Simulation summary

In3 Pt2, (0001) film, roughly 11 Å in thickness, outermost In sites occupied by Sn; optB88-vdW; density of states within about 0.2 eV of the Fermi level: 0.501 states/eV per atom
tetragonal Al1 Co1 Y2 (No. 123), (110) facet, t_film = 7.2 Å; WC; density of states within about 0.2 eV of the Fermi level: 0.948 states/eV per atom; spin polarisation near the Fermi level: -12.30 %; largest spin moment on one atom: 1.083 μB
hexagonal iridium (No. 194), (0001) facet, t_film = 4.4 Å; r2SCAN+SOC; density of states within about 0.2 eV of the Fermi level: 1.448 states/eV per atom
YAg2Al (Fm-3m); HISS; density of states within about 0.2 eV of the Fermi level: 0.272 states/eV per atom; mean Fermi velocity: 8.393 10⁵ m/s
rhombohedral C3 O1 Ti4 (No. 166), (11-20) facet, t_film = 7.6 Å; PBEsol; density of states within about 0.2 eV of the Fermi level: 0.361 states/eV per atom
cubic Ag2 Cu1 Mg1 (No. 225), (110) facet, t_film = 11.1 Å; PBEsol; density of states within about 0.2 eV of the Fermi level: 0.328 states/eV per atom
InAu2Sb (R-3m); PBEsol+D3(BJ); density of states within about 0.2 eV of the Fermi level: 0.453 states/eV per atom; mean Fermi velocity: 10.80 10⁵ m/s
hexagonal Al1 Ca2 Zn3 (No. 194), (10-10) facet, t_film = 9.6 Å; LDA; density of states within about 0.2 eV of the Fermi level: 0.428 states/eV per atom
Fe (Fm-3m); vdW-DF-C09; density of states within about 0.2 eV of the Fermi level: 1.636 states/eV per atom; mean Fermi velocity: 3.709 10⁵ m/s; spin polarisation near the Fermi level: -5.08 %
LaNi2GeN (Cmcm), (100) surface, 3.7 Å film; SG4; density of states within about 0.2 eV of the Fermi level: 0.591 states/eV per atom
tetragonal Al3 Fe1 Mn2 (No. 123), (110) facet, t_film = 4.0 Å; PBEsol+SOC; density of states within about 0.2 eV of the Fermi level: 0.737 states/eV per atom; largest spin moment on one atom: 2.890 μB; largest orbital moment on one atom, in size: 0.047 μB
orthorhombic Sb1 Sc2 Se1 (No. 62), (001) facet, t_film = 20.2 Å; r2SCAN+SOC; density of states within about 0.2 eV of the Fermi level: 0.715 states/eV per atom